Simulation summary

* IrCu₂Al in F4̄3m: HSE12s average DOS within approximately ±0.2 eV of the Fermi level 0.266 states/eV per atom, average vF 9.542 10⁵ m/s, GH 34.51 GPa, Young's modulus E in the Hill approximation 97.33 GPa, C11 182.8 GPa, C12 179.4 GPa
* Ag2ZnSiTe4 in I-4: DFT (PBEsol) calculated energy band gap 0.60 eV
* AgZnVS₄ in I4̄: PBEsol+DMFT long-time d-shell moment in the paramagnet (maximum over sites) 0.032 μ_B, largest unscreened (instantaneous) d-shell local moment 1.717 μ_B
* CoGaSn in F4̄3m: DFT-LDA lowest q = 0 optical phonon frequency ν_opt (minus sign if imaginary) 166.3 1/cm
* Nb₂MoPt in Fm3̄m: r2SCAN meta-GGA average DOS within approximately ±0.2 eV of the Fermi level 1.191 states/eV per atom, average vF 3.493 10⁵ m/s, Drude plasma energy ħω_p averaged over directions 5.561 eV, orientation-averaged ρλ product 6.680 10⁻¹⁶ Ω m²
* BaCaGeBi in Pmmm: PBEsol+D3(BJ) average DOS within approximately ±0.2 eV of the Fermi level 0.542 states/eV per atom, average vF 6.892 10⁵ m/s
* Mg₂Sc₃AlO₈ in R3̄m: r2SCAN meta-GGA volume 11.4 Å^3/atom
* In₂AlP₂As in Cm: HSE06 hybrid DFT lowest q = 0 optical phonon frequency ν_opt (minus sign if imaginary) 48.87 1/cm
* β-MoB in Cmcm, +1% biaxial strain in the (010) plane, other dimensions held: PET-OMat-S (machine-learned potential) (remark: without LO-TO splitting) highest Γ-point phonon frequency 612 1/cm
* ScGaY₂N₄ in Cmmm: DFT (PBEsol) mh* (harmonic average over directions) 0.297 mₑ, GH 103.9 GPa, Young's modulus E in the Hill approximation 259.9 GPa, Voigt-Reuss-Hill Poisson ratio ν_VRH 0.250, aggregate compressional wave velocity VP 7.392 km/s
* V₆CN₂ in P3̄1m: HSE06 hybrid DFT C33 514.5 GPa, C44 156.9 GPa, Voigt-Reuss-Hill Poisson ratio ν_VRH 0.284, aggregate compressional wave velocity VP 9.003 km/s, S-wave velocity of the polycrystalline material 4.945 km/s, Debye characteristic temperature from elastic data 755.7 K
* CsLiSnBr5Cl in P1: MACE-MPA-0+D3(BJ) (machine-learned potential) volume 36.3 Å^3/atom